{"compound": "BaS3", "space_group": "P21212", "method": "r2SCAN+rVV10", "density [g/cm³]": 3.66, "energy above competing phases [meV/atom]": 59, "cohesive energy [eV/atom]": 4.13, "experiment": "BaS3 (P-421m): density = 3.94 g/cm³ (single crystal, X-ray density, X-ray diffraction)"}
{"compound": "CuSiAsS", "space_group": "Pca21", "method": "DFT-r2SCAN", "density [g/cm³]": 4.34, "energy above competing phases [meV/atom]": 17, "cohesive energy [eV/atom]": 3.94}
{"compound": "Y3Zr2Sn3Si", "space_group": "P63/mcm", "method": "DFT-r2SCAN", "energy of formation [eV per atom]": -0.77}
{"compound": "NaLiZnO2", "space_group": "C2/m", "method": "DFT-r2SCAN", "density-of-states mass of the electrons [mₑ]": 0.40, "electron mass in the lightest direction [mₑ]": 0.35, "electron mass in the heaviest direction [mₑ]": 0.46, "electrons' distance to the next band at their edge [eV]": 3.72, "density-of-states mass of the holes [mₑ]": 5.24, "hole mass in the lightest direction [mₑ]": 0.70}
{"compound": "Cu2ZrCl6", "space_group": "P-3", "method": "r2SCAN+D4", "net moment [μB per atom]": 0.00}
{"compound": "KLuCdPo3", "space_group": "Cmcm", "method": "r2SCAN+rVV10", "calculated band gap [eV]": 1.28}
{"compound": "CuAl2Se3Br2", "space_group": "P-3m1", "method": "r2SCAN+D4", "calculated band gap [eV]": 0.00}
{"compound": "Be(BF4)F", "space_group": "Cc", "method": "r2SCAN+rVV10", "lowest optical vibration at Γ [cm⁻¹]": 37, "highest vibration at Γ, with the longitudinal shift [cm⁻¹]": 1394}
{"compound": "Y2CuSi3", "space_group": "P6/mmm", "method": "DFT-r2SCAN", "share of sunlight that a flat surface absorbs [%]": 48, "plasmonic quality −ε1/ε2 at 633 nm": 0.00, "reflectance at 633 nm [%]": 56, "contrast of the reflectance between polarisations at 633 nm [points]": 1, "ratio of the second-greatest to the greatest of the three principal plasma energies": 1}
{"compound": "Co2Ni3B4", "space_group": "Immm", "method": "DFT-r2SCAN", "volume [Å³ per atom]": 8.3}
{"compound": "KIn2", "space_group": "P6/mmm", "method": "DFT-r2SCAN", "energy of formation [eV per atom]": -0.21}
{"compound": "Rb2SrTa2O7", "space_group": "I4/mmm", "method": "DFT-r2SCAN", "electronic permittivity": 3.88, "lowest optical vibration [cm⁻¹]": 60, "highest vibration at Γ, with the longitudinal shift [cm⁻¹]": 808}
{"compound": "CsSeCN", "space_group": "P4mm", "method": "r2SCAN+rVV10", "net moment [μB per atom]": 0.00}
{"compound": "NiAsP", "space_group": "Pmn21", "method": "r2SCAN+rVV10", "net moment [μB per atom]": 0.00}
{"compound": "NbTeSe", "space_group": "P3m1", "method": "DFT-r2SCAN", "mean ε2 of the transitions between bands from 800 to 2500 nm": 18.7, "mean absorption of a small sphere in water from 700 to 1350 nm [μm² per μm³]": 6.6, "mean absorption of a small sphere in water from 400 to 700 nm [μm² per μm³]": 16.4}
{"compound": "KNa2(BF4)3", "space_group": "C222", "method": "DFT-r2SCAN", "electronic permittivity": 1.63}
{"compound": "YZn2Al6P8", "space_group": "P3m1", "method": "DFT-r2SCAN", "volume [Å³ per atom]": 19.9}
{"compound": "zinc-blende BP", "space_group": "F-43m", "method": "DFT-PBEsol", "rise of pressure for each kelvin at fixed volume and 300 K by PBEsol [MPa/K]": 1.50, "absolute value of the mean linear thermal expansion at 300 K by PBEsol [10⁻⁶/K]": 3.0}
{"compound": "SrRhAs", "space_group": "P213", "method": "linear response in PBEsol", "electron-phonon coupling λ": 0.26}
{"compound": "RaGa2Ge2", "space_group": "I4/mmm", "method": "r2SCAN+rVV10", "net moment [μB per atom]": 0.00}
{"compound": "CuPtO2", "space_group": "Pmmm", "method": "DFT-r2SCAN", "energy of formation [eV per atom]": -0.61}
{"compound": "KMgRhF6", "space_group": "Pnma", "method": "rev-vdW-DF2", "volume [Å³ per atom]": 14.0}
{"compound": "Pd3AuTl2Se", "space_group": "P4/nmm", "method": "r2SCAN+rVV10", "density [g/cm³]": 12.14, "energy above competing phases [meV/atom]": 48, "cohesive energy [eV/atom]": 3.78, "states at Fermi level [per eV per atom]": 0.44}
{"compound": "TiTc3", "space_group": "Fm-3m", "method": "a learned potential, on a structure that the potential relaxed and DFT didn't", "volume by a learned potential, on a structure that it relaxed and DFT didn't [Å³ per atom]": 14.49, "formation energy by a learned potential, on a structure that it relaxed and DFT didn't [eV per atom]": -0.220, "energy above rivals by a learned potential, on a structure that it relaxed and DFT didn't [meV per atom]": 58}
{"compound": "DyOCl", "space_group": "R-3m", "system": "temperature: 300", "method": "Boltzmann equation in r2SCAN+rVV10", "mean lattice thermal conductivity at 300 K by the Boltzmann equation in r2SCAN [W/(m K)]": 13.43, "lattice thermal conductivity in its worst direction at 300 K by the Boltzmann equation in r2SCAN [W/(m K)]": 1.46, "ratio of the lattice thermal conductivity in r2SCAN with dispersion forces at 300 K in the best direction to that in the worst": 13.3, "mean width of the phonons, as a share of their frequency, in r2SCAN with dispersion forces at 300 K [%]": 1.0, "share of the lattice thermal conductivity that is tunnelling between modes at 300 K by the Boltzmann equation in r2SCAN [%]": 0.0}
{"compound": "Cu2GeTe3", "space_group": "Imm2", "method": "r2SCAN+D4", "net moment [μB per atom]": 0.00}
{"compound": "SrTlGe", "space_group": "P3m1", "method": "DFT-r2SCAN", "net moment [μB per atom]": 0.00}
{"compound": "CdUO4", "space_group": "R-3m", "method": "DFT-r2SCAN", "net moment [μB per atom]": 0.00}
{"compound": "CsPd5BiS2", "space_group": "P4/mmm", "method": "r2SCAN+rVV10", "highest plasma frequency of any direction [eV]": 4.39, "difference between the highest and the lowest plasma frequency [eV]": 3.62}
{"compound": "NaCrO2", "space_group": "I41/amd", "method": "r2SCAN+U+rVV10", "net moment [μB per atom]": 0.00}
{"compound": "YPd2Be2", "space_group": "I4/mmm", "method": "DFT-r2SCAN", "resistivity at 300 K of a square wire 8 nm wide in r2SCAN [μΩ cm]": 23.3}
{"compound": "Pd5HgSe", "space_group": "P4/mmm", "method": "DFT-PBEsol", "volume [Å³ per atom]": 16.1}